Al(C$_2$H$_5$)Cl$_2$(ads) on RuAl(110) with Al/Ru termination / detailed balance with unit sticking on optB88-vdW//rev-vdW-DF2 (remark: the same calculation in rev-vdW-DF2 missed its lab check on binding energies) / desorption rate constant at 200 °C, log10(k/s⁻¹) -6.4 / desorption rate constant at 300 °C, log10(k/s⁻¹) -2.2 / desorption rate constant at 400 °C, log10(k/s⁻¹) 0.8
a-InGaZnO (In:Ga:Zn = 2:3:1), O atom (bonded to 2 Ga and 1 Zn at 1.83 to 2.03 Å), defect-free, quenched sample 3 / r²SCAN (remark: such values missed their lab check; a learned potential made the glass) / oxygen-17 quadrupolar coupling C_Q 5.80 MHz / asymmetry parameter of the nuclear quadrupole interaction 0.78
RuH$_2$(O)F$_2$ + AlH$_3$ → RuH$_3$(O)F + AlH$_2$F (gas-phase ligand exchange) / collision theory for hard spheres 5 Å across (remark: not checked against measurements; no saddle was found, and the real rate may be far lower; the pair may lose H2 instead; one step's saddle wasn't found in DFT) / log10 k$_∞$ at 100 °C (upper limit, k$_∞$ in cm³ molecule⁻¹ s⁻¹) -9.4 / log10 k$_∞$ at 200 °C (upper limit, k$_∞$ in cm³ molecule⁻¹ s⁻¹) -9.3 / log10 k$_∞$ at 300 °C (upper limit, k$_∞$ in cm³ molecule⁻¹ s⁻¹) -9.3 / log10 k$_∞$ at 400 °C (upper limit, k$_∞$ in cm³ molecule⁻¹ s⁻¹) -9.2
Mo (space group Im-3m), randomly placed Ir atoms on Mo sites, 3.0 per 100 lattice sites / GGA-PBEsol / typical spacing from one iridium atom to the closest other iridium atom 5.27 Å / typical separation of Ir from its nearest Mo neighbour 2.72 Å / typical spacing from one molybdenum atom to the closest other molybdenum atom 2.68 Å
bare (111) surface of Cu$_2$O, etch step *Cu + *OH + HCl(g) → *Cu-Cl + H2O(g) (HCl turning OH into H2O; once the site has reacted with 1 HCl), 1.24 nm² cell / r²SCAN+rVV10 (remark: other bonds change too; the saddle covers only a later part of the step; the surface is metastable, as it has a lower form) / Cu-Cl distance at the transition state (a bond that the reaction forms) 3.54 Å / O-H distance at the transition state (a bond that the reaction forms) 1.55 Å / scissile Cl–H bond length in the transition structure 1.39 Å / O-Cu distance at the transition state (a bond that the reaction breaks, shortest of 3) 1.89 Å / O-Cu distance at the transition state (a bond that the reaction breaks, longest of 3) 2.36 Å
monoclinic hafnium(IV) oxide, yttrium–hydrogen complex (Y$_{Hf}$–H$_{i}$), net spin 1 μB at charge -1 and 0 μB at charge -2, in a metastable form at charge -1 / DD-r²SCAN (remark: one charge is never the lowest (negative U); the pair isn't bound at some charges; such values missed their lab check) / Franck–Condon relaxation energy in charge state -1 after a vertical transition from charge state -2 1.77 eV / Huang–Rhys factor S for relaxation in charge state -1 from the geometry of charge state -2 55 / effective vibrational energy ħΩ of the charge -1 state along the -1/-2 configuration coordinate 29 meV / Franck–Condon relaxation energy in charge state -2 after a vertical transition from charge state -1 2.11 eV / Huang–Rhys factor S for relaxation in charge state -2 from the geometry of charge state -1 54 / effective vibrational energy ħΩ of the charge -2 state along the -1/-2 configuration coordinate 36 meV
reaction in water of the H$_2$PO$_4$⁻ anion with the silicon nitride model compound Si(NH$_2$)$_2$F-NHSiH$_3$ to break the Si–N bond, 3 further explicit waters, etchant at 1 mol/L, associative path / ωB97M-V/SMD//B3LYP-D4 (remark: this method missed its lab check; the change with temperature is unreliable; probably overstates the barrier, as another protonated group would leave first; rough, as its top isn't a saddle; B3LYP-D4 and ωB97M-V disagree, so the saddle may be misplaced; ωB97M-V's Si-N barriers are far below those from measured etch rates) / largest free energy barrier at 80 °C measured from the reactants or any preceding on- or off-pathway minimum 64.6 kJ mol⁻¹ / decadic logarithm of the Eyring–Polanyi rate per bond in s⁻¹ at 80 °C with etchant at 1 mol dm⁻³ 3.3 / largest free energy barrier at 160 °C measured from the reactants or any preceding on- or off-pathway minimum 63.6 kJ mol⁻¹ / decadic logarithm of the Eyring–Polanyi rate per bond in s⁻¹ at 160 °C with etchant at 1 mol dm⁻³ 5.3
Ni3Si (space group Pm-3m), dissolved Li, rich limits set by the pure elements or spontaneous vacancies, ignoring other compounds / PBEsol on r²SCAN geometries (remark: the same calculation in r2SCAN missed its lab check; this route is in doubt) / equilibrium activation energy for diffusion by the Ni vacancy mechanism, relative to its most stable site (Ni-rich limit) 2.88 eV / activation energy for Ni-vacancy-mediated diffusion at equilibrium under Si-rich conditions, referenced to the most stable site 1.99 eV
aqueous reaction in which HF breaks the Ge-Ge bond of the Ge model cluster Ge(OH)$_2$F-GeH$_3$, 3 further explicit waters, etchant at 1 mol/L, associative path / ωB97M-V/C-PCM//B3LYP-D4 (remark: this method missed its lab check; in ωB97M-V/SMD it lies below a neighboring minimum, so is no barrier from that side) / ΔG(separated reactants → TS3) at 25 °C with 2 H transfers in TS3 168.9 kJ mol⁻¹
elemental ruthenium (Ru) (space group P6$_3$/mmc, hexagonal), unsupported (11$\bar{2}$0) film with a thickness of 0.68 nm, made, 5 atomic layers, with 5 N atoms/nm² adsorbed in an ordered layer on the top face / r²SCAN (remark: magnetic here, unlike the bulk, perhaps spuriously) / separation of atomic planes 1 and 2 from the top after relaxation 1.269 Å / separation of atomic planes 2 and 3 from the top after relaxation 1.377 Å / separation of atomic planes 3 and 4 from the top after relaxation 1.333 Å
V_Si near the interface of SiO$_2$ on strain-relaxed Si$_{0.25}$Ge$_{0.75}$(001), 2.4 Å into the Si0.25Ge0.75 from interface 1, at a site bonded to 2 Ge + 2 Si / r²SCAN (remark: one site in one model; shallow levels aren't counted; the defect moves or rebonds away from this site; includes a wider rearrangement of the stack; its rebonding leaves an atom further out short of a bond) / equilibrium charge state with E$_F$ = E$_{VBM}$ of Si$_{0.25}$Ge$_{0.75}$ 0.00 e / stable charge state for the Fermi level at the Si$_{0.25}$Ge$_{0.75}$ conduction band minimum -3 e
a-SiCN:H with 21 at.% H (modeled as Si$_{46}$N$_{32}$C$_{26}$H$_{28}$), reaction Si-C + H2 → Si-H + H-C of one molecule with one Si-C bond, at one 1.9 Å bond picked for a low product, with the attacked Si bonded to 2 N and 2 C, and the leaving C to 3 Si at angles of 110° and 117° to the bond / PBE0-D3(BJ) on r²SCAN+rVV10 geometries (remark: the glass is a bond-switching model; this glass's gap and easiest reactions may be those of defects) / theoretical supercell bandgap at the Γ point prior to insertion of the molecule 3.19 eV / theoretical zone-center band gap of the supercell with the intact molecule next to the reaction site 3.10 eV / theoretical E$_{LUMO}$ − E$_{HOMO}$ at Γ for the TS cell 3.15 eV / theoretical Γ-point band gap of the product supercell 4.75 eV
hydroxyl-covered hexagonal La$_2$O$_3$(0001) bearing 10.0 OH groups per square nanometer, Si atom (in C3H9Si; bonded to 3 C, and to O of the surface) of reacted SiMe3Cl (split into C3H9Si (on O) and Cl (on La)), coverage 0.83 per nm² / r²SCAN ΔSCF on r²SCAN+rVV10 geometries (remark: not checked against measurements; one of several forms of this termination; the surface is metastable, as it has a lower form; other products may be lower) / initial-state contribution to the Si 2p3/2 core-level binding-energy shift relative to Si bonded to 3 C and Cl in gaseous SiMe3Cl -1.64 eV
(101)-oriented alpha-cristobalite SiO$_2$ with 4.9 Q3 Si-OH surface sites per nm², band of the symmetric Si-O stretch of O bonded to two Si (mixed with the motion of the slab's own bonds; one mode per cell) at the reacting site after the step O-H* + SiPh(OMe)3 → O-SiPh(OMe)2* + MeOH, 1.6 nm² cell / GGA-PBEsol (remark: not checked against measurements; another conformer than in r2SCAN+rVV10; the product may have lower forms; less sure, as it couples to atoms that were held) / IR band intensity per simulation cell (electric field along the surface normal) 2.3 km/mol
germanium (Ge) (space group Fd$\bar{3}$m, cubic), ordered alloy with In substituting for 1 of 16 Ge atoms, neutral Ge15In cell of symmetry F-43m, in tension along [111], other stresses relaxed / r²SCAN / energy relative to the unstrained structure at 1% tensile strain 0.8 meV per atom / energy relative to the unstrained structure at 2.5% tensile strain 5.0 meV per atom / energy relative to the unstrained structure at 5% tensile strain 20.0 meV per atom / energy relative to the unstrained structure at 7.5% tensile strain 44.2 meV per atom / energy relative to the unstrained structure at 10% tensile strain 76.2 meV per atom / energy relative to the unstrained structure at 12.5% tensile strain 114.6 meV per atom
one hafnium atom on an unsupported GaSe monolayer with one selenium vacancy on the upper side / RPBE on r²SCAN+rVV10 geometries (remark: not checked against measurements; a trap on the path costs more to leave; from below, a trap on the path costs more to leave; the highest hop lies on one face, not in the crossing; assumes that the spin changes freely; leaving the opening costs more) / E$_b$(top→bottom) through the sheet, referenced to the landing site 2.16 eV / ΔE‡ for upward passage through the sheet, relative to the landing site on the lower face 0.17 eV